Simulation summary

rSCAN run on (11-20)-oriented Ga2AlP2As surface in P3m1, 3.9 Å film finished: CBM depth below vacuum = 3.76 eV
DFT (r2SCAN) run on Sc3Al2N5 in C2/m, (100) surface, 13.9 Å film finished: CBM depth below vacuum = 3.30 eV
DFT-PBEsol run on Ga2Al2As3Sb in R3m, (11-20) surface, 4.1 Å film finished: CBM depth below vacuum = 3.76 eV
HSE06@PBE run on (11-20)-oriented ordered ZnS0.75Se0.25 surface in P3m1, 3.8 Å film finished: CBM depth below vacuum = 2.76 eV
DFT-PBE run on Al3In2GaTe2Se4, sheet (remark: doubtful) finished: CBM depth below vacuum = 3.85 eV
DFT-PBEsol run on (0001)-oriented hexagonal potassium antimonide surface, 16.0 Å film finished: CBM depth below vacuum = 1.88 eV [experiment: K3Sb (hexagonal, P63/mmc): electron affinity 1.6 eV (n-type photocathode)]
HSE03 run on CdTiBr3Cl3, atomically thin sheet finished: CBM depth below vacuum = 5.29 eV
DFT (LDA) run on ordered Hf0.5Ti0.5S2 in P2/m, atomically thin sheet, 3 layers finished: CBM depth below vacuum = 6.01 eV
DFT-PBE run on calcium hydride chloride (CaHCl) in P6_3/mmc, (11-20) facet, 5.8 Å film finished: CBM depth below vacuum = 1.70 eV
DFT-PBEsol run on Mg2CdZn3O6 in P31m, (10-10) surface, 5.0 Å film finished: CBM depth below vacuum = 3.95 eV
HSE06@PBE run on (110)-oriented MgHfN2 surface in I-42d, 5.1 Å film finished: CBM depth below vacuum = 2.37 eV
DFT (r2SCAN) run on GeSiO4 in Cmmm, (010) surface, 12.4 Å film finished: CBM depth below vacuum = 5.57 eV
optB88-vdW run on (110)-oriented zincblende Sn0.5Ge0.5 surface, 8.8 Å film, hydrogen-capped finished: CBM depth below vacuum = 4.18 eV
PBE0@PBE run on (010)-oriented ordered Ga0.8Al0.2As surface in Cm, 8.2 Å film finished: CBM depth below vacuum = 3.39 eV
PBE+D3(BJ) run on InAlO3 in C2/m, (001) surface, 11.7 Å film finished: CBM depth below vacuum = 5.43 eV
PBE+D3(BJ) run on alpha-platinum dioxide in P6_3mc, atomically thin sheet, 1 layer finished: CBM depth below vacuum = 5.30 eV